Simulation summary

spinel MnO₂ (double counting: following, kelvin: 600) was studied in PBEsol+DMFT at 600 K, where its percentage of magnetic-ion-derived states at the poorer edge of the DMFT gap Eg, reported as 0 if Eg is zero or set by a wide band equals 57 %.
F₃PbRb (Pnma, No. 62) was studied in hybrid DFT (HSE06), where its calculated Eg equals 4.5 eV.